Calculated properties

* subsurface interstitial H under the Mo(110) surface, the most weakly bound atom of an adsorbed layer of 14.3 H atoms/nm² (8 per cell), with the others left on the surface, most stable site 2.15 to 4.3 Å deep: rev-vdW-DF2 (remark: this method missed its lab check on pure metals) E_rel with respect to H_ads 1.23 eV